We ran r2SCAN (VASP) on interstitial palladium at a coherent (111) twin boundary in Ge in Fd-3m, #227 (in the q = 0 charge state) (remark: not checked against measurements; the reference site may not be converged) and found that its E_seg at the most favorable fault site, negative for attraction to the fault is -0.107 eV.
When Ti on Si's site at the single Shockley stacking fault (4,2) on (0001) in SiC in P63mc (6H polytype, Zhdanov numbers counted towards the Si face, charge 0) is calculated with HSE06 on r2SCAN geometries (remark: not checked against measurements), the ΔE_seg (site adjacent to the fault plane, nearest position, negative = segregation favored) is 0.077 eV and the ΔE_seg (most favorable site near the fault, negative = segregation favored) is -0.006 eV.